tetragonal potassium niobate (+2.25% (001) biaxial strain) was studied in HSE06@PBE, where its calculated smallest direct gap equals 4.043 eV.